* Cd1 Hg1 Mn2 Te4 in P3m1: DFT (r2SCAN) (remark: not the ground state) net magnetic moment 1.25 μB/atom
* Al1 Mn1 Ni1 Ru1 in F4̄3m, +0.75% [001] uniaxial strain: r²SCAN+rVV10 net magnetic moment 1.01 μB/atom
* Ba6 Co2 Ge3 Ni1 in Cm: HSEsol net magnetic moment 0.26 μB/atom
* Ca1 I6 Mg1 V1 in P312, (0001) plane strained biaxially by -1%: rVV10 net magnetic moment 0.33 μB/atom
* Co1 Ni1 Pt2 in C2/m: DFT (PBEsol) net magnetic moment 0.78 μB/atom
* Rh2MnAl in P4/mmm: PBEsol+SOC net magnetic moment 1.01 μB/atom
* Al2 Fe1 Ir2 Pd1 Ti2 in P4̄m2, (001) plane strained biaxially by -2%: LAK net magnetic moment 0.10 μB/atom
* CeAu2Cd in Fm-3m: DFT (LDA) net magnetic moment 0.00 μB/atom
* L12 CrPt₃ in Pm3̄m: optB88-vdW net magnetic moment 0.70 μB/atom; vs measured: saturation moment per atom 0.545 μB (Cu3Au type, 0 K, ordered state)
* Mn1 Nb1 Pt2 in P4/mmm: r²SCAN+rVV10 net magnetic moment 0.49 μB/atom
* Ca2 Hf1 N4 V1 in P2/m, at the lattice parameters of Ca₂HfTaN₄: hybrid DFT (HSE06) net magnetic moment 0.12 μB/atom
* NiPtF6 in R-3, -1.5% biaxial strain in the (10-10) plane: r²SCAN+rVV10 net magnetic moment 0.25 μB/atom; vs measured: unstrained NiPtF6 (LiSbF6 type, R-3): saturation moment per atom 0.136 μB (4.2 K, magnetization vs 1/H)
* F6 Mn1 Sr1 in R3̄m: DFT (r2SCAN) net magnetic moment 0.38 μB/atom
* Au1 Co7 in Fm3̄m: DFT (r2SCAN) net magnetic moment 1.66 μB/atom
* Ir1 Li3 O4 in Cmmm: DFT (LDA) (remark: not the ground state) net magnetic moment 0.17 μB/atom
* S1 Se1 V1 in P3m1: DFT (LDA) net magnetic moment 0.20 μB/atom
* Cu1 Mn3 Ni4 in Fmm2: DFT (PBEsol) (remark: doubtful) net magnetic moment 0.44 μB/atom
* Ga1 Ge1 Mn1 in P4/nmm, -2.4% [100] uniaxial strain: DFT (r2SCAN) net magnetic moment 0.98 μB/atom; vs measured: unstrained Ga1 Ge1 Mn1 (Cu2Sb type, P4/nmm): saturation moment per atom 0.553 μB
* Ca1 Co1 O1 S1 in Cmc2₁: vdW-DF-cx net magnetic moment 0.00 μB/atom
* K2CrO2 in P-3m1: BLYP net magnetic moment 0.60 μB/atom
* Co3 Mo1 in P6₃/mmc, at the lattice parameters of MoRh₃: hybrid DFT (HSE06) net magnetic moment 1.78 μB/atom
* Fe1 Hf2 Mn1 Ru4 in I4/mmm: DFT (LDA) net magnetic moment 0.84 μB/atom
* F6 Nb1 V1 in I4/mmm, +1% [110] uniaxial strain: hybrid DFT (HSE06) net magnetic moment 0.00 μB/atom
* Cu1 Ni1 Pd1 Si1 in I4̄m2, at the lattice parameters of PdNiCuGa: DFT (PBEsol) net magnetic moment 0.00 μB/atom